Relaxed structures from a DFT study of an N vacancy near the interface of HfO2 on GaN(0001)

They can include metastable forms and reference structures, such as a clean host or a free molecule. Learned potentials proposed many of the starting structures, and made any amorphous part.

A reaction's end (Ga75H5Hf36N74O73, charge +2), relaxed in r2SCAN:
263
Lattice="11.4785 0 0 -0.4415 11.47 0 0.3635 -0.1144 23.3649" pbc="T T T"
N 1.784 6.969 0.048
N 6.711 0.379 0.096
N 8.939 2.569 0.076
N 5.778 3.315 0.095
N 2.561 3.93 0.108
N 4.915 6.3 0.066
N 10.237 7.849 0.107
N 1 10.215 0.141
N 0.549 1.535 0.199
N 10.959 4.69 0.15
N 6.985 8.609 0.209
N 7.999 5.611 0.274
N 4.154 9.274 0.279
N 9.325 10.891 0.341
N 3.667 0.927 0.391
Ga 4.369 4.508 0.696
Ga 1.243 5.217 0.735
Ga 3.522 7.486 0.703
Ga 0.549 8.392 0.656
Ga 8.804 9.05 0.714
Ga 8.482 0.814 0.769
Ga 10.722 2.87 0.803
Ga 7.543 3.756 0.772
Ga 9.824 6.082 0.815
Ga 5.834 10.044 0.824
Ga 2.802 10.545 0.758
Ga 5.393 1.58 0.883
Ga 2.232 2.161 0.869
Ga 6.614 6.834 0.922
Ga -0.344 11.337 1.002
N 8.502 0.757 2.749
N 4.434 4.557 2.714
N 1.314 5.246 2.744
N 3.449 7.392 2.701
N 0.512 8.364 2.72
H 3.379 8.404 2.725
N 8.882 9.118 2.73
N 5.382 1.523 2.824
N 2.252 2.245 2.821
N 10.671 2.969 2.783
N 7.572 3.801 2.755
N 9.765 6.083 2.78
N 6.647 6.853 2.84
N 5.892 10.003 2.806
N 2.741 10.655 2.789
N -0.359 11.378 2.905
Ga 1.678 6.997 3.346
Ga 6.777 0.322 3.441
Ga 3.594 1.026 3.416
Ga 8.905 2.529 3.411
Ga 5.797 3.327 3.393
Ga 2.69 4.036 3.387
Ga 11.044 4.757 3.399
Ga 8.007 5.574 3.423
Ga 4.906 6.295 3.42
Ga 10.205 7.872 3.379
Ga 7.148 8.644 3.426
Ga 0.986 10.11 3.447
Ga 9.317 10.892 3.42
Ga 0.495 1.724 3.463
Ga 4.22 9.835 3.597
N 6.707 0.235 5.383
N 3.6 0.992 5.368
N 0.5 1.746 5.406
N 8.902 2.526 5.377
N 5.799 3.312 5.351
N 2.698 4.081 5.353
N 11.092 4.819 5.37
N 8 5.592 5.378
N 4.881 6.363 5.359
N 10.238 7.866 5.356
N 7.141 8.639 5.381
N 4.056 9.419 5.421
N 0.97 10.125 5.398
N 9.328 10.914 5.376
Ga 8.475 0.739 6.036
Ga 5.377 1.516 5.989
Ga 2.266 2.271 6.001
Ga 10.66 3.028 6.048
Ga 7.573 3.8 6.006
Ga 4.472 4.566 6
Ga 1.363 5.311 6.02
Ga 9.768 6.092 6.024
Ga 6.678 6.868 6.026
Ga 3.589 7.627 6.02
Ga 0.486 8.374 6.046
Ga 8.905 9.144 6.045
Ga 11.088 11.428 6.018
Ga 5.867 9.925 6.069
Ga 2.701 10.701 6.056
N 5.386 1.495 7.92
N 2.279 2.276 7.935
N 4.487 4.576 7.933
N 11.539 -0.021 7.961
N 8.473 0.722 7.98
N 10.675 3.047 8.01
N 7.586 3.798 7.951
N 1.382 5.346 7.964
N 9.773 6.1 7.979
N 6.67 6.876 7.975
N 3.568 7.631 7.954
N 0.494 8.373 7.979
N 8.898 9.151 7.993
N 5.812 9.913 7.986
N 2.716 10.684 7.974
Ga 5.809 3.277 8.549
Ga 6.697 0.228 8.617
Ga 3.623 1.016 8.567
Ga 0.533 1.75 8.618
Ga 8.894 2.506 8.602
Ga 2.733 4.051 8.563
Ga 7.998 5.591 8.601
Ga 4.907 6.351 8.614
Ga 1.819 7.12 8.643
Ga 4.046 9.419 8.623
Ga 0.939 10.186 8.595
Ga 11.087 4.846 8.655
Ga 10.19 7.872 8.67
Ga 7.135 8.657 8.669
Ga 9.355 10.927 8.667
N 6.701 0.209 10.55
N 3.645 1.016 10.479
N 5.813 3.262 10.467
N 2.761 4.044 10.49
N 7.978 5.59 10.542
N 0.934 10.196 10.516
N 0.565 1.765 10.581
N 8.894 2.486 10.564
N 4.876 6.362 10.568
N 1.799 7.12 10.603
N 10.188 7.88 10.618
N 7.12 8.681 10.609
N 4.029 9.417 10.562
N 9.379 10.934 10.622
N 11.107 4.86 10.655
Ga 10.674 3.03 11.092
Ga 7.548 3.786 11.069
Ga 4.525 4.533 11.139
Ga 0.465 8.451 11.149
Ga 2.708 10.723 11.101
Ga 8.444 0.673 11.191
Ga 5.399 1.502 11.183
Ga 2.368 2.272 11.15
Ga 1.467 5.28 11.163
Ga 6.67 6.896 11.164
Ga 3.566 7.66 11.217
Ga 11.578 -0.017 11.282
Ga 9.7 6.119 11.317
Ga 5.772 9.946 11.289
Ga 8.881 9.161 11.374
O 10.599 2.812 12.94
O 7.513 3.677 12.93
H 8.867 9.244 12.922
O 2.497 11.044 12.873
O 5.381 1.289 12.981
O 2.502 2.406 13.034
O 4.811 4.229 12.955
O 2.068 5.279 12.962
O 6.409 6.902 12.997
O 0.626 8.635 13.014
O 0.33 0.094 13.146
O 8.312 0.617 13.104
O 9.246 6.235 13.085
O 3.388 7.878 13.091
O 5.627 9.935 13.139
Hf 8.815 2.478 13.921
Hf 1.536 7.056 13.914
Hf 0.696 1.949 14.008
Hf 6.458 5.107 14.102
Hf 3.924 0.837 14.176
Hf 5.141 8.044 14.195
Hf 3.36 4.357 14.355
Hf 1.231 10.212 14.351
O 4.709 6.038 14.624
Hf 6.876 11.099 14.634
O 11.443 5.994 14.695
Hf 9.434 6.197 15.026
O 6.818 9.019 14.975
O 8.943 4.115 15.071
O 1.889 0.823 15.168
O 1.483 3.428 15.218
O 3.088 10.454 15.168
O 10.461 1.858 15.386
O 7.748 1.707 15.521
O 3.985 2.551 15.453
O 2.423 5.93 15.451
O 1.455 8.292 15.5
O 5.563 0.4 15.555
O 7.436 6.336 15.579
O 6.038 4.108 15.792
O -0.147 10.18 15.815
O 8.549 10.741 15.87
O 4.302 8.389 16.123
O 9.702 7.957 16.235
Hf 0.702 4.969 16.347
Hf 7.841 8.864 16.649
Hf 10.703 0.188 16.687
Hf 6.018 2.233 16.702
Hf 9.376 3.156 16.921
O 9.991 5.27 16.866
Hf 4.196 10.401 16.856
Hf 2.526 2.213 17.032
Hf 2.991 7.154 17.016
O 6.242 10.186 17.134
Hf -0.002 8.609 17.183
O 4.663 5.882 17.32
O 2.426 4.347 17.384
Hf 6.701 5.469 17.424
O 0.84 1.224 17.548
O 0.715 6.615 17.548
O 7.546 3.451 17.596
O 3.553 0.523 17.701
O 11.393 3.641 17.658
O 6.922 7.514 17.903
O 2.077 8.928 17.869
O 9.809 1.444 18.062
O 4.441 2.842 18.091
O 10.653 10.212 18.217
O 6.112 0.941 18.364
O 8.214 9.604 18.662
Hf 3.849 4.728 18.777
O 8.431 5.781 18.822
Hf 10.419 5.603 18.881
O 4.435 9.864 18.856
O 3.082 6.742 19.093
O 10.344 7.644 19.147
Hf 11.535 2.259 19.196
Hf 6.391 10.599 19.157
O 2.191 2.65 19.33
O 5.88 4.86 19.255
Hf 4.307 1.169 19.614
O 10.053 3.698 19.653
Hf 7.968 7.597 19.673
Hf 2.86 8.992 19.72
Hf 9.636 10.503 19.966
O 11.398 0.579 20.331
O 8.351 0.194 20.442
O 6.453 8.934 20.413
O 2.323 10.769 20.351
O 1.316 5.094 20.595
O 5.521 2.531 20.701
O 5.696 0.075 20.753
O 1.298 7.929 20.773
O 3.871 4.718 20.939
O 9.02 8.778 21.027
O 10.072 5.887 21.098
Hf 6.149 4.431 21.157
O 6.917 6.477 21.154
O 3.976 7.957 21.161
O 0.222 2.857 21.303
O 7.914 3.436 21.288
Hf 2.569 6.443 21.264
Hf 10.807 7.85 21.293
O 11.149 9.886 21.286
O 2.953 1.488 21.398
Hf 2.168 3.344 21.385
Hf 7.064 1.351 21.505
Hf 1.418 -0.025 21.633
Hf 9.983 3.911 21.666
Hf 5.81 8.009 21.989
H 8.272 5.729 22.645
H 3.991 0.919 22.735
H 9.812 10.769 22.696

A reaction's end (Ga75H5Hf36N74O73, charge +2), relaxed in r2SCAN:
263
Lattice="11.4785 0 0 -0.4415 11.47 0 0.3635 -0.1144 23.3649" pbc="T T T"
N 6.716 0.421 0.086
N 8.953 2.618 0.095
N 5.774 3.387 0.085
N 2.573 3.977 0.114
N 11.009 4.692 0.12
N 4.892 6.388 0.136
N 1.861 7.012 0.095
N 1.017 10.292 0.079
N 0.573 1.596 0.193
N 7.977 5.635 0.241
N 10.254 7.886 0.22
N 6.953 8.644 0.177
N 4.148 9.352 0.226
N 9.333 10.981 0.268
N 3.676 0.995 0.377
Ga 0.665 8.466 0.535
Ga 8.734 9.166 0.539
Ga 4.372 4.576 0.716
Ga 9.807 6.01 0.714
Ga 8.472 0.871 0.788
Ga 10.738 2.902 0.823
Ga 7.535 3.788 0.781
Ga 1.273 5.26 0.757
Ga 5.815 10.089 0.837
Ga 2.812 10.623 0.765
Ga 5.398 1.641 0.87
Ga 2.25 2.211 0.897
Ga 6.621 6.869 0.936
Ga 3.567 7.61 0.864
Ga -0.333 11.396 0.974
Ga 10.228 7.938 2.546
N 0.574 8.433 2.621
N 8.844 9.2 2.622
N 4.445 4.586 2.726
N 9.774 6.097 2.715
N 8.474 0.775 2.755
N 5.388 1.553 2.806
N 2.27 2.272 2.839
N 10.683 3.02 2.798
N 7.582 3.834 2.758
N 1.354 5.328 2.761
N 6.668 6.872 2.846
N 3.572 7.629 2.832
N 5.828 9.981 2.8
N 2.734 10.683 2.764
N -0.37 11.416 2.876
Ga 1.791 7.111 3.255
Ga 6.717 0.282 3.429
Ga 3.618 0.998 3.408
Ga 8.904 2.549 3.413
Ga 5.803 3.346 3.397
Ga 2.706 4.067 3.404
Ga 11.079 4.818 3.407
Ga 8.022 5.609 3.426
Ga 4.894 6.337 3.427
Ga 7.14 8.676 3.4
Ga 4.061 9.438 3.402
Ga 0.992 10.163 3.423
Ga 9.314 10.926 3.405
Ga 0.508 1.756 3.463
H 10.208 7.819 4.585
N 6.709 0.241 5.373
N 3.605 1.004 5.361
N 0.507 1.747 5.404
N 8.909 2.535 5.378
N 5.804 3.32 5.353
N 2.698 4.105 5.366
N 11.1 4.835 5.376
N 8.018 5.6 5.381
N 4.896 6.368 5.378
N 7.156 8.651 5.364
N 4.045 9.403 5.364
N 0.972 10.118 5.377
N 9.334 10.918 5.362
N 10.252 7.864 5.595
Ga 8.471 0.744 6.022
Ga 5.38 1.518 5.979
Ga 2.276 2.277 5.994
Ga 10.67 3.028 6.045
Ga 7.574 3.803 6.006
Ga 4.481 4.577 6.007
Ga 1.368 5.335 6.043
Ga 6.689 6.881 6.024
Ga 3.621 7.651 6.043
Ga 5.825 9.927 6.01
Ga 2.733 10.691 6.007
Ga 11.101 11.419 6.012
Ga 9.762 6.042 6.097
Ga 0.609 8.341 6.068
Ga 8.873 9.188 6.089
N 5.392 1.494 7.914
N 2.285 2.275 7.931
N 4.494 4.574 7.942
N 2.723 10.679 7.947
N 11.545 -0.025 7.957
N 8.479 0.722 7.972
N 10.681 3.047 8.011
N 7.591 3.8 7.953
N 1.385 5.343 7.987
N 9.776 6.087 8.027
N 6.681 6.877 7.978
N 3.579 7.625 7.976
N 0.512 8.371 8.003
N 8.897 9.159 8.021
N 5.811 9.908 7.954
Ga 3.627 1.006 8.549
Ga 5.814 3.272 8.548
Ga 6.7 0.217 8.598
Ga 0.541 1.746 8.611
Ga 8.898 2.504 8.598
Ga 2.741 4.045 8.567
Ga 7.994 5.587 8.621
Ga 4.917 6.348 8.62
Ga 4.052 9.422 8.614
Ga 0.953 10.186 8.588
Ga 11.098 4.835 8.681
Ga 1.831 7.115 8.664
Ga 10.201 7.877 8.678
Ga 7.126 8.662 8.671
Ga 9.362 10.935 8.673
N 6.705 0.199 10.538
N 3.648 1.007 10.466
N 5.818 3.255 10.467
N 2.768 4.036 10.495
N 0.941 10.191 10.514
N 0.571 1.759 10.579
N 8.898 2.48 10.564
N 7.977 5.583 10.559
N 4.883 6.355 10.576
N 1.804 7.11 10.623
N 10.192 7.876 10.627
N 7.12 8.676 10.614
N 4.035 9.412 10.56
N 9.384 10.932 10.627
N 11.112 4.85 10.676
Ga 2.376 2.262 11.145
Ga 10.677 3.018 11.096
Ga 7.551 3.776 11.074
Ga 4.533 4.525 11.141
Ga 0.471 8.447 11.149
Ga 2.714 10.718 11.093
Ga 8.444 0.666 11.188
Ga 5.402 1.492 11.169
Ga 1.475 5.268 11.171
Ga 6.672 6.892 11.173
Ga 3.573 7.655 11.218
Ga 11.586 -0.024 11.276
Ga 9.703 6.114 11.323
Ga 5.774 9.942 11.291
Ga 8.883 9.158 11.375
O 10.603 2.792 12.943
O 7.515 3.66 12.936
H 8.863 9.244 12.924
O 2.509 11.031 12.869
O 5.381 1.283 12.969
O 2.512 2.389 13.032
O 4.819 4.221 12.96
O 2.075 5.26 12.97
O 6.409 6.889 13.007
O 0.631 8.623 13.015
O 0.342 0.077 13.142
O 8.31 0.6 13.106
O 9.242 6.228 13.091
O 3.389 7.865 13.095
O 5.635 9.925 13.145
Hf 8.819 2.457 13.918
Hf 1.539 7.038 13.91
Hf 0.705 1.928 14.002
Hf 6.461 5.094 14.104
Hf 3.937 0.821 14.171
Hf 5.136 8.027 14.2
Hf 1.244 10.197 14.34
Hf 3.366 4.339 14.359
O 4.713 6.022 14.636
Hf 6.888 11.066 14.636
O 11.444 5.975 14.697
Hf 9.436 6.173 15.028
O 6.818 8.99 14.977
O 8.949 4.099 15.067
O 1.902 0.806 15.167
O 1.494 3.406 15.214
O 3.103 10.431 15.161
O 10.467 1.827 15.376
O 7.767 1.697 15.538
O 3.995 2.529 15.457
O 2.422 5.913 15.451
O 1.455 8.276 15.496
O 5.581 0.38 15.552
O 7.441 6.328 15.596
O 6.044 4.09 15.794
O -0.145 10.164 15.795
O 8.549 10.699 15.878
O 4.298 8.361 16.134
Hf 0.702 4.942 16.342
O 9.705 7.926 16.251
Hf 10.697 0.161 16.676
Hf 6.021 2.211 16.706
Hf 7.833 8.808 16.655
Hf 9.366 3.122 16.914
O 9.98 5.244 16.877
Hf 4.204 10.379 16.852
Hf 2.523 2.188 17.026
Hf 2.997 7.115 17.025
O 6.249 10.149 17.135
Hf 0.014 8.593 17.154
O 4.658 5.85 17.33
O 2.43 4.331 17.376
Hf 6.693 5.445 17.43
O 0.846 1.181 17.55
O 0.699 6.586 17.547
O 7.543 3.431 17.605
O 11.393 3.588 17.617
O 3.55 0.493 17.695
O 6.902 7.483 17.928
O 2.063 8.886 17.872
O 9.802 1.416 18.05
O 4.43 2.803 18.099
O 10.652 10.178 18.2
O 6.113 0.901 18.36
O 8.218 9.543 18.674
Hf 3.842 4.689 18.789
O 8.428 5.776 18.84
O 4.428 9.825 18.849
Hf 10.406 5.598 18.865
O 3.071 6.702 19.109
Hf 11.531 2.235 19.177
O 10.383 7.629 19.201
Hf 6.391 10.549 19.152
O 2.151 2.678 19.333
O 5.878 4.815 19.25
Hf 4.308 1.118 19.612
O 10.062 3.7 19.625
Hf 7.935 7.571 19.716
Hf 2.844 8.959 19.716
Hf 9.651 10.45 19.954
O 11.382 0.547 20.315
O 2.332 10.764 20.309
O 8.36 0.139 20.429
O 6.446 8.903 20.425
O 5.699 0.024 20.742
O 5.525 2.479 20.703
O 1.325 5.1 20.694
O 1.327 7.898 20.838
O 3.889 4.683 20.948
Hf 6.16 4.368 21.149
O 10.06 5.865 21.136
O 3.975 7.959 21.141
O 9.025 8.741 21.072
O 6.879 6.444 21.18
O 11.674 2.818 21.28
O 7.928 3.369 21.261
Hf 2.636 6.416 21.322
Hf 10.827 7.809 21.279
O 11.176 9.844 21.255
O 2.953 1.479 21.369
Hf 2.134 3.331 21.417
Hf 7.076 1.295 21.478
Hf 1.433 -0.032 21.593
Hf 9.978 3.875 21.645
Hf 5.77 8.011 22.022
H 8.213 5.736 22.612
H 9.81 10.97 22.628
H 3.982 0.984 22.723

A reaction's end (Ga75H5Hf36N74O73, charge +2), relaxed in r2SCAN:
263
Lattice="11.4785 0 0 -0.4415 11.47 0 0.3635 -0.1144 23.3649" pbc="T T T"
N 6.712 0.42 0.083
N 8.941 2.605 0.088
N 5.77 3.384 0.089
N 2.564 3.977 0.11
N 4.889 6.384 0.128
N 1.835 7.029 0.138
N 10.239 7.872 0.081
N 0.991 10.265 0.118
N 0.56 1.603 0.188
N 10.966 4.729 0.151
N 6.992 8.637 0.208
N 4.163 9.355 0.223
N 8 5.641 0.271
N 9.314 10.928 0.316
N 3.664 0.989 0.364
Ga 0.542 8.436 0.613
Ga 4.365 4.574 0.709
Ga 1.248 5.253 0.744
Ga 8.809 9.075 0.693
Ga 2.804 10.608 0.733
Ga 8.473 0.851 0.773
Ga 10.721 2.918 0.807
Ga 7.539 3.791 0.772
Ga 9.824 6.112 0.809
Ga 3.565 7.618 0.844
Ga 5.84 10.082 0.83
Ga 5.391 1.633 0.861
Ga 2.24 2.21 0.883
Ga 6.622 6.863 0.938
Ga -0.364 11.403 0.951
N 4.436 4.581 2.723
N 0.484 8.398 2.677
N 8.879 9.134 2.717
N 8.463 0.762 2.751
N 5.376 1.544 2.803
N 2.266 2.267 2.833
N 10.672 3.008 2.791
N 7.571 3.815 2.753
N 1.343 5.307 2.754
N 9.766 6.102 2.775
N 3.566 7.631 2.826
N 5.823 9.976 2.8
N 2.726 10.679 2.751
N 6.652 6.859 2.851
N 11.08 11.433 2.868
Ga 1.777 7.099 3.153
Ga 0.951 10.171 3.273
Ga 6.708 0.278 3.42
Ga 3.61 0.993 3.393
Ga 0.503 1.762 3.441
Ga 8.896 2.536 3.401
Ga 5.794 3.34 3.385
Ga 2.699 4.064 3.398
Ga 11.063 4.802 3.402
Ga 8.007 5.586 3.419
Ga 4.883 6.331 3.421
Ga 10.202 7.886 3.37
Ga 7.128 8.664 3.402
Ga 4.061 9.437 3.385
Ga 9.291 10.908 3.39
H 1.862 9.374 4.983
N 5.804 3.322 5.346
N 1.09 9.976 5.316
N 6.707 0.234 5.369
N 3.612 1.027 5.356
N 0.52 1.744 5.391
N 8.91 2.522 5.372
N 2.692 4.112 5.363
N 11.102 4.824 5.372
N 7.998 5.587 5.376
N 4.886 6.366 5.376
N 10.225 7.853 5.351
N 7.146 8.643 5.367
N 4.03 9.407 5.367
N 9.349 10.903 5.357
Ga 11.468 0.03 6.031
Ga 8.464 0.736 6.017
Ga 5.397 1.532 5.977
Ga 2.282 2.299 5.995
Ga 10.664 3.043 6.039
Ga 7.576 3.798 6
Ga 4.477 4.575 6.003
Ga 1.368 5.37 6.03
Ga 9.756 6.077 6.02
Ga 6.683 6.87 6.018
Ga 8.904 9.132 6.038
Ga 5.837 9.917 6.01
Ga 3.631 7.641 6.062
Ga 0.486 8.19 6.08
Ga 2.83 10.768 6.082
N 11.559 -0.039 7.935
N 5.394 1.491 7.912
N 2.288 2.272 7.93
N 7.592 3.79 7.947
N 4.493 4.57 7.938
N 8.482 0.711 7.964
N 10.683 3.036 8.001
N 1.385 5.337 7.984
N 9.777 6.09 7.977
N 6.676 6.87 7.972
N 3.576 7.624 7.986
N 0.494 8.357 7.997
N 8.902 9.143 7.985
N 5.809 9.905 7.952
N 2.731 10.686 7.977
Ga 5.815 3.272 8.548
Ga 6.701 0.214 8.6
Ga 3.634 1.023 8.574
Ga 0.547 1.75 8.613
Ga 8.899 2.496 8.593
Ga 2.738 4.048 8.567
Ga 8.001 5.584 8.597
Ga 4.918 6.34 8.624
Ga 4.063 9.412 8.633
Ga 0.954 10.165 8.58
Ga 11.093 4.837 8.658
Ga 1.826 7.105 8.666
Ga 10.185 7.862 8.677
Ga 7.131 8.654 8.654
Ga 9.356 10.913 8.659
N 6.705 0.197 10.537
N 3.65 1.008 10.48
N 5.816 3.251 10.465
N 2.766 4.033 10.494
N 7.98 5.58 10.537
N 0.939 10.188 10.501
N 0.57 1.754 10.569
N 8.898 2.474 10.553
N 4.881 6.351 10.575
N 1.802 7.11 10.62
N 10.188 7.87 10.62
N 7.121 8.674 10.599
N 4.034 9.41 10.567
N 9.386 10.926 10.609
N 11.108 4.848 10.657
Ga 10.675 3.018 11.087
Ga 7.552 3.775 11.061
Ga 4.53 4.522 11.145
Ga 0.466 8.444 11.146
Ga 2.712 10.715 11.1
Ga 8.447 0.663 11.185
Ga 5.407 1.491 11.182
Ga 2.373 2.263 11.152
Ga 1.471 5.266 11.17
Ga 6.675 6.888 11.165
Ga 3.573 7.65 11.224
Ga 11.584 -0.028 11.274
Ga 9.7 6.107 11.315
Ga 5.778 9.939 11.292
Ga 8.881 9.152 11.368
O 10.597 2.798 12.932
O 7.512 3.66 12.918
H 8.864 9.246 12.914
O 2.495 11.031 12.87
O 5.379 1.274 12.978
O 2.503 2.386 13.031
O 4.816 4.216 12.96
O 2.077 5.264 12.963
O 6.41 6.887 12.996
O 0.622 8.629 13.006
O 0.329 0.084 13.134
O 8.309 0.604 13.098
O 9.232 6.229 13.077
O 3.389 7.869 13.093
O 5.631 9.925 13.139
Hf 8.813 2.463 13.915
Hf 1.534 7.045 13.904
Hf 0.697 1.936 14.003
Hf 6.469 5.092 14.1
Hf 3.922 0.824 14.176
Hf 5.14 8.028 14.201
Hf 1.228 10.199 14.348
Hf 3.37 4.349 14.366
O 4.716 6.027 14.627
Hf 6.875 11.083 14.639
O 11.437 5.979 14.678
Hf 9.429 6.192 15.017
O 6.818 9.003 14.971
O 8.917 4.111 15.055
O 1.882 0.809 15.166
O 1.488 3.415 15.208
O 3.085 10.442 15.166
O 10.456 1.851 15.373
O 2.42 5.924 15.437
O 7.746 1.702 15.522
O 3.983 2.532 15.459
O 1.444 8.283 15.488
O 5.561 0.388 15.555
O 7.431 6.335 15.583
O 6.025 4.096 15.786
O 11.323 10.17 15.803
O 8.545 10.724 15.87
O 4.291 8.371 16.124
O 9.699 7.943 16.229
Hf 0.697 4.952 16.328
Hf 7.834 8.835 16.649
Hf 10.7 0.179 16.679
Hf 6.008 2.221 16.705
O 9.978 5.261 16.847
Hf 9.358 3.142 16.907
Hf 4.19 10.382 16.855
Hf 2.521 2.206 17.037
Hf 2.982 7.125 17.02
O 6.239 10.169 17.123
Hf -0.001 8.596 17.174
O 4.651 5.865 17.323
O 2.433 4.346 17.358
Hf 6.681 5.463 17.421
O 0.718 6.596 17.524
O 0.837 1.216 17.551
O 7.533 3.446 17.592
O 11.377 3.626 17.629
O 3.545 0.506 17.709
O 6.897 7.507 17.913
O 2.069 8.904 17.866
O 9.794 1.438 18.045
O 4.42 2.816 18.109
O 10.651 10.206 18.199
O 6.121 0.922 18.359
O 8.214 9.576 18.655
Hf 3.832 4.713 18.792
Hf 10.395 5.609 18.848
O 8.418 5.79 18.805
O 4.435 9.842 18.852
O 3.064 6.715 19.101
O 10.404 7.646 19.124
Hf 6.394 10.569 19.145
Hf 11.515 2.264 19.189
O 5.87 4.836 19.247
O 2.119 2.743 19.333
Hf 4.325 1.124 19.62
O 10.046 3.715 19.634
Hf 7.938 7.585 19.698
Hf 2.86 8.946 19.715
Hf 9.648 10.482 19.948
O 11.404 0.571 20.316
O 2.351 10.744 20.339
O 8.365 0.169 20.425
O 6.457 8.924 20.424
O 5.713 0.042 20.744
O 5.534 2.496 20.703
O 1.317 5.139 20.748
O 1.348 7.92 20.845
O 3.884 4.702 20.949
O 9.036 8.758 21.008
Hf 6.151 4.396 21.148
O 10.037 5.899 21.071
O 4.002 7.947 21.14
O 6.891 6.46 21.172
O 11.17 9.867 21.247
O 2.948 1.491 21.342
O 11.659 2.858 21.293
O 7.923 3.408 21.273
Hf 10.832 7.829 21.265
Hf 2.126 3.349 21.404
Hf 2.633 6.441 21.375
Hf 7.087 1.323 21.482
Hf 1.437 -0.042 21.592
Hf 9.97 3.928 21.654
Hf 5.801 8.024 22.023
H 8.26 5.761 22.643
H 3.975 0.99 22.709
H 9.775 10.817 22.668
